Calculated properties

AmSe2Cl2 in C2/m, monoclinic; r2SCAN+rVV10; modulus of the Am atomic spin moment with SO coupling: 5.63 μB
Fr4NpF10 (francium neptunium fluoride) in I4/m, tetragonal; r2SCAN; modulus of the Np atomic spin moment with SO coupling: 0.90 μB; total m_s (with SOC): 0.94 μB per formula unit
LuNpPO in Pmc2_1, orthorhombic; r2SCAN; modulus of the Np atomic spin moment with SO coupling: 3.18 μB
RbTlRhCl6 (rubidium thallium rhodium chloride) in P312, trigonal; r2SCAN+rVV10; modulus of the Tl atomic spin moment with SO coupling: 0.23 μB
KTl2PuF6 (potassium thallium plutonium fluoride) in C2/m, monoclinic; r2SCAN; modulus of the Pu atomic spin moment with SO coupling: 4.16 μB; total m_s (with SOC): 4.83 μB per formula unit
HfVCu2Ge4 (hafnium vanadium copper germanide) in P4mm, tetragonal; r2SCAN; modulus of the V atomic spin moment with SO coupling: 0.15 μB; total m_s (with SOC): 0.10 μB per formula unit
Ba2MnInTe5 (barium manganese indium telluride) in Cmc2_1, orthorhombic; r2SCAN+rVV10; modulus of the Mn atomic spin moment with SO coupling: 4.23 μB; total m_s (with SOC): 4.09 μB per formula unit
intermetallic VFe3Ir12 in P4/mmm, tetragonal; r2SCAN; modulus of the Fe atomic spin moment with SO coupling: 3.24 μB
K2Np3O8(TeO3)2 in P-1, triclinic; r2SCAN+U; modulus of the Np atomic spin moment with SO coupling: 0.75 μB; total m_s (with SOC): 0.91 μB per formula unit
Sr3Ni2PuO9 (strontium nickel plutonium oxide) in P-3m1, trigonal; r2SCAN+U; modulus of the Ni atomic spin moment with SO coupling: 1.43 μB; modulus of the Pu atomic spin moment with SO coupling: 1.36 μB; total m_s (with SOC): 3.93 μB per formula unit
intermetallic La4RuAu3 in P4/mmm, tetragonal; r2SCAN; modulus of the Ru atomic spin moment with SO coupling: 0.49 μB
PuWN3 (plutonium tungsten nitride) in Ama2, orthorhombic; r2SCAN; modulus of the Pu atomic spin moment with SO coupling: 4.07 μB
intermetallic CoPdPt3 in C2/m, monoclinic; r2SCAN; modulus of the Co atomic spin moment with SO coupling: 2.27 μB
Tl2ReCl5F in I4mm, tetragonal; r2SCAN+rVV10; modulus of the Re atomic spin moment with SO coupling: 1.29 μB
intermetallic Ru2PdPt9 in P4/mmm, tetragonal; r2SCAN; modulus of the Ru atomic spin moment with SO coupling: 1.73 μB
Rb3Bi2PuS6 (rubidium bismuth plutonium sulfide) in C2/m, monoclinic; r2SCAN+rVV10; modulus of the Pu atomic spin moment with SO coupling: 4.57 μB
Ti2VIr in Ama2; r2SCAN; modulus of the V atomic spin moment with SO coupling: 0.70 μB
Pb3RuO7 (lead ruthenium oxide) in Cmmm, orthorhombic; r2SCAN; modulus of the Ru atomic spin moment with SO coupling: 0.98 μB
K2Np3O8(SeO3)2 in P-1, triclinic; r2SCAN; modulus of the Np atomic spin moment with SO coupling: 0.73 μB
FrYbCuS3 (francium ytterbium copper sulfide) in Cmcm, orthorhombic; r2SCAN+rVV10; modulus of the Yb atomic spin moment with SO coupling: 0.60 μB; modulus of the Cu atomic spin moment with SO coupling: 0.32 μB; modulus of the S atomic spin moment with SO coupling: 0.14 μB
FrNpTe2 (francium neptunium telluride) in P6_3/mmc, hexagonal; r2SCAN+rVV10; modulus of the Np atomic spin moment with SO coupling: 3.73 μB; total m_s (with SOC): 3.88 μB per formula unit
Na2MnI5 (sodium manganese iodide) in Cm, monoclinic; r2SCAN+U+rVV10; modulus of the Mn atomic spin moment with SO coupling: 4.31 μB; total m_s (with SOC): 4.08 μB per formula unit
Ba4Os6O18Cl in I23, cubic; r2SCAN; modulus of the Os atomic spin moment with SO coupling: 0.53 μB
intermetallic Nb2WMn in Fm-3m, cubic; r2SCAN; modulus of the Mn atomic spin moment with SO coupling: 2.69 μB